zinc(II) oxide (ZnO), C incorporated on the O sublattice (C_O), charge -1, spin 1/2, about C1 symmetry, nucleus: Zn with 1 C at 1.95 Å and 3 O at 1.99 to 2.03 Å, 1.95 Å from the atom with the most spin / HSE06 hybrid DFT (remark: the isotropic part lacks core polarization) / ⁶⁷Zn Fermi contact parameter a: 42.8 MHz / Zn-67 anisotropic HFCC A_dip (A∥ = A_iso + 2A_dip): 6.30 MHz